Computed values

ScNiRuAl in Pmmm; DFT (r2SCAN); plasma frequency ω_p 3.05 eV; r.m.s. Fermi speed 5.07 ×10⁵ m/s; bulk resistivity × electron mean free path 28.2 ×10⁻¹⁶ Ω m²; lowest free-carrier plasma energy 2.85 eV; maximum plasma frequency 3.28 eV; ρλ along the most favorable axis 24.8 ×10⁻¹⁶ Ω m²
TiH₂I₃ in P6₃/mmc; hybrid DFT (HSE06); maximum absolute local magnetic moment on Ti (atomic-sphere integration) 0.86 μ_B
CaCr₂(PO₄)₂ in P1̄; r2SCAN+U; Bader volume averaged over Ca sites 12.1 Å³; Bader volume averaged over Cr sites 11.5 Å³; Bader volume averaged over P sites 2.8 Å³; Bader volume averaged over O sites 14.9 Å³
mullite-type Bi₂Fe₂Al₂O₉; r2SCAN+U; G 54.8 GPa; E 141 GPa; lateral contraction ratio ν 0.28; ρ 6.34 g/cm^3; B 107 GPa; A^U 0.41